We ran r²SCAN on rhombohedral GaLaO3 (R-3c, no. 167) (remark: without LO-TO splitting) and found that its ω_max(Γ) is 719 cm-1.